Calculated properties

crystal  symmetry  case  functional  remark  result
tetragonal AuCu4  I4/mmm, #139  -  r2SCAN  -  computed band gap 0.00 eV
Sc3Cu  Immm  -  vdW-DF2  -  density of states within about 0.2 eV of the Fermi level 1.286 states/eV per atom; mean Fermi velocity 1.986 10⁵ m/s
trigonal LaRuSbO6  P312, #149  (11-20)-oriented surface, 7.9 Å thick  HSE06  -  magnetic moment 0.22 μB per atom
AlBNSb  P3m1  -  PBEsol  -  volume 14.4 Å³ per atom
tetragonal W2IrRh  I4/mmm, #139  -  PBEsol  -  density of states within about 0.2 eV of the Fermi level 0.444 states/eV per atom; mean Fermi velocity 7.386 10⁵ m/s; shear modulus (Hill average) 191.0 GPa; Young's modulus (Hill average) 483.4 GPa; elastic constant C11 494.8 GPa; elastic constant C12 308.3 GPa
orthorhombic TiRh  Cmcm, #63  (010)-oriented surface, 9.3 Å thick  HISS  doubtful: it includes the strain energy of another functional's geometry  surface energy 2.04 J/m²
orthorhombic ordered Cd0.5Zn0.5S  Pmc21, #26  (110)-oriented surface, 10.2 Å thick  Stillinger-Weber (force field)  -  surface energy 0.90 J/m²
monoclinic Ga8N3P3Sb2  Pm, #6  neutral Ga_{Sb} center (site 1 of 2), 32 atoms/cell  HSE06  -  computed gap between filled and empty levels 0.000 eV
C11b MoGe2  -  -  LDA  doubtful: it includes the strain energy of another functional's geometry  formation energy -0.24 eV per atom
cubic PtGaGe  F-43m, #216  -  LDA  -  density of states within about 0.4 eV of the Fermi level 0.304 states/eV per atom
Sn2GeSi2  C2/m  Sb substituting for Ge, 1 in 6  r2SCAN  -  substitution energy 0.84 eV
hexagonal Mg3Y3Zn2Al  P-62m, #189  (10-10)-oriented surface, 13.1 Å thick  HISS  doubtful: it includes the strain energy of another functional's geometry  surface energy 1.35 J/m²
Ba2RhNi  R3m  neutral Ba vacancy (site 1 of 2), 28-atom cell, from the pure elements  LDA  doubtful: it includes the strain energy of another functional's geometry  formation energy 3.18 eV
rhombohedral Ca4Ag2AuBi  R-3m, #166  -  r2SCAN  -  elastic constant C33 47.48 GPa; elastic constant C44 20.08 GPa; Poisson's ratio (Hill average) 0.300; longitudinal speed of sound in a polycrystal 3.243 km/s; transverse speed of sound in a polycrystal 1.735 km/s; elastic Debye temperature 194.6 K
Mo2GaC MAX phase  P63/mmc, #194  Cl_{C} center, on 1 of 8 sublattice sites  HSE06  doubtful: it includes the strain energy of another functional's geometry  substitution energy 3.10 eV
ordered WS1.4Se0.6  -  Sb_{S} center (site 3 of 7) in a sheet, on 1 of 14 sublattice sites  r2SCAN  -  net spin moment of the cell 1 μB; largest spin moment on one atom 0.173 μB
triclinic BiIn2Sb3Te9  P1, #1  neutral Sb_{In} center (site 1 of 2), 30-atom cell, chemical potentials of the pure elements  SG4  doubtful: it includes the strain energy of another functional's geometry  formation energy 0.20 eV
monoclinic TaMo4S10  Cm, #8  neutral v_{S} center (site 6 of 10), 30-atom cell, chemical potentials of the pure elements  rev-vdW-DF2  doubtful: it includes the strain energy of another functional's geometry  formation energy 3.33 eV
tetragonal H6AsNO4  I-42d, #122  Sn_{As} center, on 1 of 4 sublattice sites  TASK  -  computed widest gap near the Fermi level 5.398 eV; computed gap between filled and empty levels 0.000 eV
tetragonal VW2Si6  I4/mmm, #139  Nb_{V} center, on 1 of 4 sublattice sites  r2SCAN+rVV10  -  density of states within about 0.4 eV of the Fermi level 0.230 states/eV per atom
tetragonal K2CdSiTe4  I-42m, #121  (100)-oriented surface, 4.2 Å thick  HSE06  -  computed smallest direct gap 2.747 eV
tetragonal Ca2RhPd3Ge4  P-4m2, #115  neutral v_{Ca} center, 40 atoms/cell  HSE06  -  density of states within about 0.4 eV of the Fermi level 0.335 states/eV per atom
hexagonal TaCrB4  P6/mmm, #191  Cu_{Cr} center, on 1 of 4 sublattice sites  LDA  doubtful: it includes the strain energy of another functional's geometry  substitution energy 1.95 eV
cubic In2Ge2O7  -  H_{O} center (4-fold site), on 1 of 28 sublattice sites  r2SCAN  -  lattice constant a 9.759 Å; mean distance from the doped site to its 4 nearest neighbours 2.121 Å; change in volume per atom 0.642 %